The (010) surface of InTeS (Cmcm) (13.8 Å film) was studied in DFT-PBEsol, where its DOS near E<sub>F</sub> (about ±0.2 eV) equals 0.723 states/eV per atom.
The (110) surface of NbRu<sub>3</sub>Ge<sub>2</sub> (P4/mmm, tetragonal) (6.3 Å film) was studied in r²SCAN+D3(BJ)+SOC, where its DOS near E<sub>F</sub> (about ±0.2 eV) equals 0.460 states/eV per atom.
The (100) surface of NpAu<sub>2</sub>Si<sub>2</sub> (I4/mmm, tetragonal) (8.3 Å film) was studied in DFT (r2SCAN), where its DOS near E<sub>F</sub> (about ±0.2 eV) equals 0.414 states/eV per atom, its spin polarization near E<sub>F</sub> equals 37.56 % and its highest spin moment of any atom equals 4.064 μB.
The (0001) surface of VRh3 (P63/mmc) (8.5 Å film) was studied in hybrid DFT (HSE06), where its DOS near E<sub>F</sub> (about ±0.2 eV) equals 0.875 states/eV per atom.